With MACE-MPA-0 (machine-learned potential), we obtain for Ir₈Co (space group I4/mmm) a softest optical mode frequency at q = 0 (negative if unstable) of 108.4 cm^-1.
Calculations on Mg₄CuGa (space group C2/c) with SevenNet-0 (machine-learned potential) yield a softest optical mode frequency at q = 0 (negative if unstable) of 49.70 cm^-1.
With PBEsol, we obtain for BeAg₂SnSe₄ (space group I-4) a softest optical mode frequency at q = 0 (negative if unstable) of 26.59 cm^-1.
With PBEsol, we obtain for ScRu2P2 (space group I4/mmm) a softest optical mode frequency at q = 0 (negative if unstable) of 117.8 cm^-1.
With rVV10, we obtain for TiP₂O₆F₂ (space group P-3) a softest optical mode frequency at q = 0 (negative if unstable) of 77.07 cm^-1.
With PBEsol, we obtain for Ti₃Co₂Cu₃ (space group P-62m) a softest optical mode frequency at q = 0 (negative if unstable) of 114.1 cm^-1.
With PBEsol, we obtain for Ga5N2P3 (space group Imm2) a softest optical mode frequency at q = 0 (negative if unstable) of 81.97 cm^-1.
With PBEsol, we obtain for IrRhZn₄Si₂ (space group P-6m2) a softest optical mode frequency at q = 0 (negative if unstable) of 75.97 cm^-1.